Computed values

compound	space group	case	method	remark	result
SbS + S channel of gas-phase SbS$_{2}$ dissociation	-	-	CCSD(T)//ωB97X-D3(BJ)	not checked against measurements	bond cleavage energy at 0 K 2.36 eV
Ta3Be2	P4/mbm	-	LAK	not checked against measurements	total Fermi surface area, summed over both spins 32.3 Å⁻²; average Fermi velocity 4.72 ×10⁵ m/s; density of states at the Fermi level 0.650 states/(eV atom)
indium zinc oxide (amorphous, 1 In per 2 Zn)	-	O atom (bonded to 2 In and 2 Zn; 3.71 Å from the defect) at interstitial H (charge +1; as a hydroxyl; nearest metals Zn at 2.3 Å, In at 2.6 Å, In at 2.8 Å, In at 2.9 Å and Zn at 3.2 Å)	LAK on r2SCAN geometries	such values missed their lab check; a learned potential made the glass	oxygen-17 quadrupolar coupling C_Q 2.84 MHz
Al$_{2}$Lu	Fd-3m	Lu lattice sites left vacant at random, Lu-site fraction 18%, overall site fraction 5.9/100	r2SCAN on PBEsol geometries	-	approximate Lu share of the projected DOS at the Fermi level 77 %; approximate Al share of the projected DOS at the Fermi level 23 %
gas-phase protolysis Cu(iPr-amd) + HCOOH → Cu(HCOO) + HiPr-amd	-	HiPr-amd: N,N'-diisopropylacetamidine, iPr-amd: N,N'-diisopropylacetamidinate	ωB97X-D3(BJ)	-	r(Cu–O) for the bond formed in the first product 2.08 Å; Cu-O Mayer BO (bond formed, product 1) 0.78; Hirshfeld stockholder charge on the first product's copper atom 0.48 e; H-N distance (new bond, second product) 1.01 Å; Mayer bond order of the second product's new hydrogen–nitrogen bond 0.98
Y$_{2}$Ir$_{3}$Si$_{5}$	Ibam	r²SCAN geometry, c < a < b setting	HSE06 + Boltzmann transport with a constant mean free path	the same calculation in r2SCAN missed its lab check	effective carrier density derived from the magnitude of the averaged Hall coefficient at 295 K 2.65 ×10²² cm⁻³; μ$_{Hall}$/ℓ (T = 295 K, MFP ℓ in nm) 0.811 cm² V⁻¹ s⁻¹
loss of one H atom from adsorbed Ti(NH$_{2}$)Br$_{2}$ to the N/Ti-terminated TiN(100) surface, leaving Ti(NH)Br$_{2}$* and H*	-	-	RPBE//rev-vdW-DF2	-	transition-state energy relative to the adsorbed reactant 1.03 eV
H_i in a-In-Ga-Sn-O (In:Ga:Sn = 4:1:1)	-	charge: -1, H–Sn bond: 1.72 Å, H–In bond: 2.33 Å, nearest O to H: 2.43 Å	DFT (r2SCAN)	a learned potential made the glass; this method's wavenumbers just missed their lab check	highest harmonic wavenumber of H 1859 cm^-1; Bader charge of H -0.37 e
Si-doped GaAs (F-43m, 8.1×10²⁰ cm⁻³, 3.7% of As sites substituted)	-	periodically repeated neutral dopants, lattice constants fixed at the undoped r2SCAN values, no SOC	HSE06 on r2SCAN geometries	this method missed its lab check	computed E$_{g}$(charged) − E$_{g}$(neutral) for the undoped host with as many holes in jellium -0.024 eV; increase in the optical gap ΔE$_{g}$,opt (undoped host, equal hole density in jellium) 0.465 eV; hole optical mass in the jellium-doped pure host at equal carrier density 0.404 m0; ħω_p (unscreened, undoped host with jellium background, equal hole density) 1.67 eV
AuCu3-type LaSn$_{3}$	-	-	PBEsol + Boltzmann transport with electron-phonon scattering	the same calculation in r2SCAN missed its lab check on Hall coefficients for a constant mean free path; may not be converged	weak-field ordinary Hall coefficient at 295 K -0.039 ×10⁻¹⁰ m³/C
La-doped layered hexagonal Al$_{0.67}$Sc$_{0.33}$N (8.33% of cation sites, layers held flat)	-	epitaxially strained to the (0001) plane of the wurtzite phase at -1% biaxial strain, single Al$_{28}$Sc$_{16}$La$_{4}$N$_{48}$ SQS	r2SCAN+rVV10	-	mean q$_{B}$(Al) 2.50 e; mean q$_{B}$(Sc) 1.85 e; mean q$_{B}$(La) 1.73 e; mean q$_{B}$(N) -2.22 e
corundum (Al$_{2}$O$_{3}$)	-	Mg interstitial, defects of charge +2 at 1×10²⁰ cm⁻³, no scattering by free electrons or holes, mean over crystal directions	PBEsol (partly with r2SCAN force constants) + T-matrix and Boltzmann transport	the same calculation in r2SCAN missed its lab check on dopants that give free carriers; the defect's scattering is probably a little low	LTC at 300 K with the defect modelled as massless and altering only the interatomic force constants 30.0 W/mK